Compound  System  Method  Remark  Result
an O vacancy with added S near the interface of amorphous SiO2 on amorphous InGaZnO4  1.3 Å into the amorphous InGaZnO4 from interface 1  HISS  one site in one model; a lower structure may be missing; the passivant doesn't stay bonded at the defect; includes a wider rearrangement of the stack; an unsure charge correction; its depth differs with its charge; not checked against measurements  binding energy of S relative to a free S atom (positive if bound), Fermi level at the VBM of amorphous InGaZnO4 12.81 eV; energy required to remove the S atom to a free atom, with the Fermi level at midgap of amorphous InGaZnO4 5.70 eV
an O vacancy with added S near the interface of amorphous HfO2 on amorphous In2O3  0.0 Å into the amorphous HfO2 from interface 1  HISS  one site in one model; a lower state of another sort isn't counted; a lower structure may be missing; the defect moves or rebonds away from this site; includes a wider rearrangement of the stack; an unsure charge correction; its depth differs with its charge; not checked against measurements  binding energy of S relative to a free S atom (positive if bound), Fermi level at the VBM of amorphous In2O3 11.50 eV; energy required to remove the S atom to a free atom, with the Fermi level at midgap of amorphous In2O3 5.58 eV